Computed values

Formula  Symmetry  Case  Functional  Result
tetragonal Ta₅Se₂ (tantalum selenide)  I4/mmm  -  rev-vdW-DF2  density 13.42 g/cm³; energy above competing phases 3 meV/atom; states at Fermi level 0.64 per eV per atom
antiperovskite CTlY₃  -  -  r²SCAN  density 6.78 g/cm³; energy above competing phases -165 meV/atom; cohesive energy 5.06 eV/atom; states at Fermi level 0.05 per eV per atom
weberite Ca₂O₇Sb₂  -  -  r²SCAN  density 5.17 g/cm³; energy above competing phases -81 meV/atom; cohesive energy 5.01 eV/atom
triclinic CaLa₂O₁₂Sr₂Zr₃  P1  -  r²SCAN  density 5.59 g/cm³; energy above competing phases 24 meV/atom; cohesive energy 6.82 eV/atom
tetragonal Y₂BiO₂ (yttrium bismuth oxide)  I4/mmm  -  r²SCAN  density 6.90 g/cm³; energy above competing phases -64 meV/atom; states at Fermi level 0.12 per eV per atom
monoclinic intermetallic La₂Y₂Rh₃  C2/m  -  r²SCAN  density 7.34 g/cm³; energy above competing phases 79 meV/atom; cohesive energy 5.32 eV/atom; states at Fermi level 0.62 per eV per atom
rhombohedral Er₅Zr₃N₈ (erbium zirconium nitride)  R3̄m  -  r²SCAN  density 9.69 g/cm³; energy above competing phases 0 meV/atom; states at Fermi level 0.21 per eV per atom
orthorhombic SrZnO₂ (strontium zinc oxide)  Pnma  -  r²SCAN+rVV10  density 5.65 g/cm³; energy above competing phases -14 meV/atom; cohesive energy 4.69 eV/atom
rhombohedral As₂GeS₆  R3  -  r²SCAN+rVV10  density 3.37 g/cm³; energy above competing phases 196 meV/atom; cohesive energy 3.22 eV/atom
orthorhombic TmCrB₄ (thulium chromium boride)  Pbam  no spin  r²SCAN  density 7.75 g/cm³
orthorhombic Cu₄O₉P₂  Pnma  -  r²SCAN+U  density 4.48 g/cm³; energy above competing phases 3 meV/atom
Sc2Bi  P4/nmm  -  r²SCAN+rVV10  density 6.82 g/cm³; energy above competing phases -28 meV/atom; cohesive energy 4.32 eV/atom; states at Fermi level 0.63 per eV per atom